Computed values

Compound & Space group & Case & Method & Remark & Result \\
\hline
YbCeSe3 & No. 63 & (100)-oriented surface, 6.0 Å thin film & BEEF-vdW & 4f levels left out & VBM depth below vacuum 5.6 eV \\
Al2PSb & No. 160 & (11-20)-oriented surface, 6.2 Å thin film & HSEsol & - & conduction band minimum below the vacuum level 4.9 eV \\
MnSn4Te5 & No. 79 & neutral Te vacancy defect (next to 1 Mn and 5 Sn), 30-site supercell, all Δμ = 0 relative to the elemental phases & DFT-LDA & not the ground state; doubtful: it includes the strain energy of another functional's geometry & E_form 1.7 eV \\
2H-tantalum(IV) sulfide & - & substitutional Mo impurity at the Ta site, substitution level 1/8 & r2SCAN+D3(BJ) & - & energy of substitution 0.7 eV \\
Zr3CuAl3Si2 & P-62m & (10-10) surface, 17.4 Å film & hybrid DFT (HSE06) & - & calculated E_gap 0.0 eV \\
CaHf4Zn5 & No. 123 & (110)-oriented surface, 7.0 Å thin film & hybrid DFT (HSE06) & doubtful: it includes the strain energy of another functional's geometry & surface formation energy 1.5 J/m² \\
MgYAu4Zn2 & R-3m & (11-20) surface, 11.2 Å film & hybrid DFT (HSE06) & - & calculated E_gap 0.0 eV \\
BaTeS3 & No. 62 & substitutional Pb impurity at the Ba site, substitution level 1/8 & DFT (PBEsol) & - & energy of substitution 4.0 eV \\
La3FeO6 & No. 36 & substitutional N impurity at the O site (site 3 of 4), 8.33% N doping & MS2 & - & net spin magnetic moment per cell 3 Bohr magnetons; maximum local spin moment 1.411 Bohr magnetons \\
Ag2PdF4 & No. 14 & (010)-oriented surface, 4.4 Å thin film & DFT-LDA & - & calculated minimum direct band gap 1.374 eV \\
In5Al3P7Sb & No. 6 & substitutional As impurity at the P site (site 7 of 7), substitution level 1/14 & hybrid DFT (HSE06) & - & calculated width of the largest electronic gap close to E_F 1.431 eV; calculated gap between the highest occupied and lowest unoccupied levels 1.431 eV \\
TaWS2Se2 & No. 8 & 2D sheet, 1 ML & r2SCAN+SOC & doubtful & E_vac − E_F 5.8 eV \\
MnCoAlB2 & Amm2 & (010) surface, 10.1 Å film & DFT (PBEsol) & - & surface formation energy 3.3 J/m² \\
MnPd2In & Fm-3m & Fe substituting for Mn, 1 in 8 & DFT (PBEsol) & - & DOS near E_F (about ±0.4 eV) 0.530 states/eV per atom; spin polarization ratio near the Fermi energy -31.51 %; net spin magnetic moment per cell 32.62 Bohr magnetons; maximum local spin moment 3.970 Bohr magnetons \\
Nb6Mo5Al & No. 12 & neutral Mo vacancy defect (site 2 of 3), 24 atoms/cell & DFT (r2SCAN) & - & DOS near E_F (about ±0.4 eV) 0.699 states/eV per atom \\
Rb2TiBr4I2 & C2/m & - & AM05 & doubtful & electron band mass 1.89 mₑ \\
CaCu3Sn4O12 & No. 204 & neutral O vacancy defect, 40 atoms/cell & DFT-LDA & doubtful: the run may have ended in a false, metastable or unconverged electronic or spin state & net spin magnetic moment per cell 0.000 Bohr magnetons; maximum local spin moment 0.000 Bohr magnetons \\
Ir5Pd & No. 123 & - & DFT (r2SCAN) & - & DOS near E_F (about ±0.4 eV) 1.038 states/eV per atom \\
Ba2Pd4AuGe3 & No. 115 & substitutional Hg impurity at the Au site, substitution level 1/4 & DFT (PBEsol) & - & DOS near E_F (about ±0.4 eV) 0.529 states/eV per atom \\
Ti2Ir2Co2ZnGa & No. 115 & substitutional Mo impurity at the Ti site (site 2 of 2), substitution level 1/8 & DFT (PBEsol) & - & DOS near E_F (about ±0.4 eV) 0.512 states/eV per atom; spin polarization ratio near the Fermi energy 44.53 %; net spin magnetic moment per cell 6.096 Bohr magnetons; maximum local spin moment 0.904 Bohr magnetons \\
CoAl6Si2 & No. 157 & neutral Si vacancy defect, 27 atoms/cell & optB86b-vdW & - & DOS near E_F (about ±0.4 eV) 0.327 states/eV per atom \\
Ga3N2P & No. 156 & - & hybrid DFT (HSE06) & doubtful: it includes the strain energy of another functional's geometry & ΔE_f -0.3 eV/atom \\
TiRuRhZn & - & film with its surfaces parallel to the (110) planes, approximately 9 Å thick, with Ir on the outermost Rh sites & DFT (PBEsol) & - & E_vac − E_F 4.8 eV \\
MgZn7S4Se4 & No. 156 & neutral S vacancy defect (site 1 of 4), 48-site supercell, all Δμ = 0 relative to the elemental phases & r2SCAN+D3(BJ) & doubtful: it includes the strain energy of another functional's geometry & E_form 4.5 eV \\